Calculated properties

[r2SCAN with independent particles and HSE06's gap, at long wavelengths] ScGaO3 (C2/m), gap: HSE06, wavelength: 589, thickness: 500: long-wavelength refractive index (IPA) = 1.89, long-wavelength birefringence in the independent-particle approximation = 0.066
[r2SCAN+rVV10 with independent particles and HSE06's gap, at long wavelengths] AgZn2InSe4 (Pmn21), gap: HSE06, wavelength: 1550, thickness: 500: long-wavelength refractive index (IPA) = 2.57, long-wavelength birefringence in the independent-particle approximation = 0.034